Simulation summary

formula	symmetry	method	DOS within ~0.2 eV of E_F [states/eV per atom]
Mn3CrV4	P4/mmm, tetragonal	r²SCAN	0.600